DFT results

Ag2CuPTe4 [I-4], Au substituting for Ag (site 2 of 2), 1 in 8 by optB88-vdW (remark: doubtful: it includes the strain energy of another functional's geometry) => ΔE_sub 0.36 eV
TlAsS2 [P-1], sheet, 1 layer by GLLB-SC => computed band gap 2.50 eV [observed: bulk TlAsS2 (lorandite, P21/c): band gap 1.8 eV]
BaRuO4F [C2/m], neutral F vacancy, 28-atom cell by PBEsol+DMFT => largest persistent d-electron local moment in the paramagnet 0.795 μ_B, largest equal-time local magnetic moment of any d shell 1.764 μ_B
Rh2Ni2AsP [P4mm], Ir substituting for Rh (next to 1 P), 1 in 8 by r²SCAN => density of states within about 0.4 eV of the Fermi energy 0.208 states/eV per atom
Ti3Bi [C2], neutral titanium self-interstitial, supercell size: 32 atoms by MVS => density of states within about 0.4 eV of the Fermi energy 0.969 states/eV per atom
CoSn4(0 0 1) surface [I41/acd], film 5.8 angstroms in thickness by GGA-PBEsol (remark: doubtful) => density of states within about 0.2 eV of the Fermi energy 0.752 states/eV per atom
LaPtBN(1 0 0) surface [P4/nmm], film 3.8 angstroms in thickness by GGA-PBEsol => density of states within about 0.2 eV of the Fermi energy 0.570 states/eV per atom
HP-clinoenstatite magnesium metasilicate, substitutional hydrogen on the oxygen site (4-fold site), substituted fraction x = 1/24 by r2SCAN+D3(BJ) => total magnetic moment per cell 1 μ_B, max. atomic spin moment ms 0.128 μ_B
LaYIrZn [F-43m], substitutional barium on the lanthanum site, substituted fraction x = 1/8 by HSE12s => density of states within about 0.4 eV of the Fermi energy 0.469 states/eV per atom
MgHf2Zr [P4mm], substitutional indium on the magnesium site, substituted fraction x = 1/9 by HSE => ΔE_sub -1.20 eV
RhAu2Zn3 [P4/mmm], neutral zinc-site vacancy (14-fold site), supercell size: 24 atoms by r²SCAN => average nearest-neighbor outward relaxation at the defect site -0.032 angstrom, largest host-atom relaxation distance 0.055 angstrom
ilmenite nickel(II) titanate, substitutional rhodium on the nickel site, substituted fraction x = 1/8 by HSE (remark: not the ground state) => computed largest spacing between adjacent energy levels near the Fermi level 2.366 eV, computed energy of the lowest unoccupied state relative to the highest occupied state 0.000 eV, total magnetic moment per cell 13 μ_B, max. atomic spin moment ms 1.714 μ_B
kutnahorite (CaMnC2O6), substitutional iron on the manganese site, substituted fraction x = 1/4 by GGA-PBEsol => computed largest spacing between adjacent energy levels near the Fermi level 0.994 eV, computed energy of the lowest unoccupied state relative to the highest occupied state 0.000 eV
TeAsCl [P63mc], sheet, 2 layers by DFT-LDA => hole effective mass (harmonic mean over directions) 0.840 m0
Li2HgHF6(1 0 0) surface [C2/m], film 11.2 angstroms in thickness by HSE (remark: doubtful: it includes the strain energy of another functional's geometry) => surface formation energy 0.14 J m-2
LaAuCuGa2 [P4/nmm] by r2SCAN+rVV10 => density of states within about 0.2 eV of the Fermi energy 0.530 states/eV per atom
2H-molybdenum ditelluride [P63/mmc], substitutional manganese on the molybdenum site, substituted fraction x = 1/8 by r²SCAN => total magnetic moment per cell 1 μ_B, max. atomic spin moment ms 3.193 μ_B
Sc3AsTe3 [P21/m] by GGA-PBEsol (remark: without LO-TO splitting) => highest-frequency Γ mode without LO–TO splitting 264 cm⁻¹
Rh2AgSn2, (100)-oriented slab, thickness ≈ 11 Å, indices referred to the ordered cell by r²SCAN => computed band gap 0.00 eV
TaPdTe5 [Cmcm] by r2SCAN+D3(BJ) => E_form -0.36 eV/atom
antifluorite dimagnesium carbide, substitutional manganese on the magnesium site, substituted fraction x = 1/32 by DSH => computed largest spacing between adjacent energy levels near the Fermi level 1.405 eV, computed energy of the lowest unoccupied state relative to the highest occupied state 1.405 eV, total magnetic moment per cell 5 μ_B, max. atomic spin moment ms 4.518 μ_B
Ba2Pd6BAs [C2/m], neutral interstitial hydrogen atom, supercell size: 30 atoms by r²SCAN => density of states within about 0.4 eV of the Fermi energy 0.458 states/eV per atom
RhPt2B [Pmmn], (100) surface, 4.2 Å film by r2SCAN+SOC => computed band gap 0.00 eV
SnGe4 [Cm], neutral germanium-site vacancy (site 8 of 8), Ge-rich environment, 30 atoms per supercell by r2SCAN+rVV10 (remark: doubtful: it includes the strain energy of another functional's geometry) => defect formation enthalpy ΔHf 2.12 eV
As2OS2 [P1], atomically thin sheet, number of layers: 2 by DFT-LDA => electron affinity (EA) 4.01 eV
Pb6SSe3Te2 [Pmm2], substitutional tin on the lead site (site 2 of 6), substituted fraction x = 1/12 by GW (G0W0@r2SCAN) => computed largest spacing between adjacent energy levels near the Fermi level 0.594 eV, computed energy of the lowest unoccupied state relative to the highest occupied state 0.594 eV
Hf4MoC3N2 [R-3m], substitutional oxygen on the nitrogen site, substituted fraction x = 1/6 by r²SCAN => density of states within about 0.4 eV of the Fermi energy 0.250 states/eV per atom
Mg2CdO3 [P2/m] by DD-r2SCANH => computed band gap 4.21 eV
V2TiMoO8 [Immm] by GGA-PBEsol => average volume per atom 10.2 Å^3/atom
LuPtSn [P-62m] by HSE => computed band gap 0.00 eV
UV2O6 [C2/m] by HSE (remark: doubtful) => computed band gap 0.00 eV
chalcopyrite MgSiAs2 [I-42d], V substituting for Mg, 1 in 10 by PBEsol+SOC => total magnetic moment per cell 3 μ_B, max. atomic spin moment ms 2.360 μ_B, maximum on-site orbital magnetic moment (absolute value) 0.059 μ_B